Simulation summary

- PNbS4 [I-4, #82], +1% isotropic strain within the (001) plane: PBE frequency of the lowest Γ-point optical mode (negative values denote imaginary frequencies) 96.11 cm^-1
- TiSeTe, atomically thin sheet: PBE ionization potential (IP) 5.5 eV
- KAs4O6Br [P6/mmm, #191]: HSE06@PBE calculated energy gap 4.0 eV
- SnPtSe2S2, sheet, +1.5% biaxial strain in its plane: MACE-MPA-0+D3(BJ) (machine-learned potential) (remark: without LO-TO splitting) maximum zone-center phonon frequency (no LO-TO splitting) 308 cm^-1
- Ni2CoSn intermetallic [F-43m, #216]: PBE (remark: not the ground state) formation enthalpy 0.0 eV atom⁻¹
- calcium manganese antimonide CaMn2Sb2 [P-3m1, #164]: PBE net spin moment 0.0 μB/atom
- Ga7AlP2As6 [R3]: PBEsol formation enthalpy -0.2 eV atom⁻¹
- Al5P4Sb [I-4, #82]: HSE06@PBE calculated energy gap 2.1 eV
- InGaPAs [R3m], -0.75% uniaxial strain along [0001]: PET-OMat-S (machine-learned potential) frequency of the lowest Γ-point optical mode (negative values denote imaginary frequencies) 51.60 cm^-1
- zinc monoxide: Tersoff (force field) frequency of the lowest Γ-point optical mode (negative values denote imaginary frequencies) 115.7 cm^-1
- GaInSSe [P-6m2, #187]: HSE06@PBE calculated energy gap 1.3 eV
- GaY2N3 [P3m1]: PBE harmonic average of the effective mass of holes over crystal directions 2.425 m0
- α-quartz beryllium difluoride [P3121, #152], +1.5% isotropic strain within the (0001) plane: MACE-MPA-0+D3(BJ) (machine-learned potential) E_strained − E_unstrained 0.980 meV atom⁻¹, avg. in-plane stress (+ = tension) 0.879 GPa
- Ge2Si [C2/m, #12], ε_biax = +1% in the (001) plane, all other strains zero: Tersoff (force field) frequency of the lowest Γ-point optical mode (negative values denote imaginary frequencies) 141.2 cm^-1
- niobium molybdenum rhenium sulfide NbMo2ReS8 [P3m1, #156], -1.5% isotropic strain within the (0001) plane: LDA density of states within about 0.4 eV of the Fermi energy 0.403 states/eV per atom
- Mg2SbS2 [P63/mmc]: PBE+D3(BJ) (remark: doubtful) density of states within about 0.2 eV of the Fermi energy 0.777 states/eV per atom